First-principles data

With PBE, we obtain for HfSi2O6 (space group #21) (+1.2% shear, axes [100] and [001]) (remark: doubtful) a directionally averaged hole effective mass (harmonic mean) of 1.998 m_0. With PBEsol, we obtain for La2ScAlO6 (lanthanum scandium aluminum oxide) (space group #123) a directionally averaged hole effective mass (harmonic mean) of 0.742 m_0. With PW91, we obtain for BaTi2SnO6 (barium titanium tin oxide) (space group #123) a directionally averaged hole effective mass (harmonic mean) of 0.489 m_0. With PBE+D3(BJ), we obtain for ordered W0.25Mo0.75S2 (space group #25) (under biaxial strain of +1% in the (010) plane) a directionally averaged hole effective mass (harmonic mean) of 0.645 m_0, a strain energy of 2.772 meV per atom and an average of the two in-plane principal stresses (tension taken as positive) of 2.747 GPa. With PBEsol+D3(BJ), we obtain for SbSeI (space group Pnma) (+0.5% uniaxial strain along [100]) (remark: doubtful) a directionally averaged hole effective mass (harmonic mean) of 0.604 m_0. Calculations on SiO2 (silica) (space group #33) (under biaxial strain of -3% in the (001) plane) with SCAN yield a directionally averaged hole effective mass (harmonic mean) of 3.211 m_0. With r2SCAN+D3(BJ), we obtain for CuGaCl4 (space group P2/m) (remark: doubtful) a directionally averaged hole effective mass (harmonic mean) of 5.235 m_0. Calculations on ordered Ge0.5Sn2.5N4 (space group #6) with GLLB-SC (remark: doubtful) yield a directionally averaged hole effective mass (harmonic mean) of 2.447 m_0. With rev-vdW-DF2, we obtain for PbHfO2S (space group #123) (P = 5 GPa) a directionally averaged hole effective mass (harmonic mean) of 0.280 m_0. Calculations on Sn2BiNbO6 (tin bismuth niobium oxide) (space group #25) with rVV10 (remark: doubtful) yield a directionally averaged hole effective mass (harmonic mean) of 1.708 m_0. With r²SCAN, we obtain for AgSbSSe (space group #160) a directionally averaged hole effective mass (harmonic mean) of 0.188 m_0. With LDA, we obtain for CrO3 (chromium trioxide) (space group #40) (under biaxial strain of -0.8% in the (010) plane) (remark: doubtful) a directionally averaged hole effective mass (harmonic mean) of 2.418 m_0. With LDA, we obtain for LiBS2 (space group P3m1) (+2% uniaxial strain along [0001], other dimensions held) a directionally averaged hole effective mass (harmonic mean) of 0.866 m_0, a strain energy of 2.073 meV per atom and a σ (uniaxial, tension positive) of 2.443 GPa. With PBE, we obtain for HfSiC2 (space group #156) a directionally averaged hole effective mass (harmonic mean) of 1.091 m_0. With LDA, we obtain for Nb2O5 (niobium(V) oxide) (space group #59) (under biaxial strain of +0.75% in the (010) plane) a directionally averaged hole effective mass (harmonic mean) of 2.135 m_0, a strain energy of 1.184 meV per atom and an average of the two in-plane principal stresses (tension taken as positive) of 2.108 GPa. With r2SCAN+rVV10, we obtain for TaSbO5 (space group Cmmm) (remark: doubtful) a directionally averaged hole effective mass (harmonic mean) of 1.393 m_0. With r²SCAN, we obtain for ordered Hf0.25Zr0.75O2 (space group #121) (under biaxial strain of +1.5% in the (110) plane) a directionally averaged hole effective mass (harmonic mean) of 1.274 m_0. With TASK, we obtain for WSeTe (space group #186) (+2% strain applied along the [11-20] axis) a directionally averaged hole effective mass (harmonic mean) of 0.778 m_0. With GFN1-xTB (tight binding), we obtain for GeSi11 (space group Pmm2) (+3% uniaxial strain along [010]) a directionally averaged hole effective mass (harmonic mean) of 0.303 m_0, a strain energy of 7.116 meV per atom and a σ (uniaxial, tension positive) of 3.366 GPa. With PBEsol, we obtain for ordered In0.5Ga0.5N (space group #8) (-0.5% strain applied along the [010] axis) (remark: doubtful: the gap is so narrow that the bands may be inverted) a directionally averaged hole effective mass (harmonic mean) of 0.154 m_0. Calculations on HfSiN2O (space group #8) with mBJ yield a directionally averaged hole effective mass (harmonic mean) of 3.040 m_0. Calculations on ordered Hg0.2Zn0.8Se0.8Te0.2 (space group #44) (under biaxial strain of +2.4% in the (001) plane) with PBE yield a directionally averaged hole effective mass (harmonic mean) of 0.125 m_0, a strain energy of 5.261 meV per atom and an average of the two in-plane principal stresses (tension taken as positive) of 1.385 GPa. With LDA, we obtain for ordered Mg0.5Hg0.25Zn0.25Te (space group #160) a directionally averaged hole effective mass (harmonic mean) of 0.187 m_0. Calculations on ScAlO3 (scandium aluminate) (space group #161) with revPBE yield a directionally averaged hole effective mass (harmonic mean) of 1.125 m_0. Calculations on ScNbO4 (space group P-4m2) with r2SCAN+D3(BJ)-ATM yield a directionally averaged hole effective mass (harmonic mean) of 1.296 m_0. Calculations on Ta2Nb4Se15 (tantalum niobium selenide) (space group #8) with rSCAN (remark: doubtful: the gap is so narrow that the bands may be inverted) yield a directionally averaged hole effective mass (harmonic mean) of 1.122 m_0. As measured, unstrained TiO2 (anatase, I41/amd) has a hole mass of 0.8 m_e. With PBEsol, we obtain for TiO2-II (space group Pbcn) (+2% uniaxial strain along [010]) a directionally averaged hole effective mass (harmonic mean) of 1.110 m_0, a strain energy of 2.435 meV per atom and a σ (uniaxial, tension positive) of 4.016 GPa. With r²SCAN, we obtain for GeSi4C5 (space group Imm2) (on the lattice of SnSi4C5) a directionally averaged hole effective mass (harmonic mean) of 0.517 m_0. With PBEsol, we obtain for Al3As2Sb (space group Cm) (remark: doubtful) a directionally averaged hole effective mass (harmonic mean) of 0.384 m_0. With PBE, we obtain for Li16Sb2N8O (space group #148) (P = 3 GPa) a directionally averaged hole effective mass (harmonic mean) of 0.836 m_0. With PBE, we obtain for Pb2TiSnO6 (space group R3m) (on the lattice of Pb2ZrSnO6) (remark: doubtful) a directionally averaged hole effective mass (harmonic mean) of 1.797 m_0. Calculations on a sheet of MoSe2 (+0.75% biaxial strain in its plane) with r²SCAN yield a directionally averaged hole effective mass (harmonic mean) of 0.574 m_0, a strain energy of 1.442 meV per atom and a mean in-plane stress (σxx + σyy)/2 (negative in compression) of 1.069 N/m.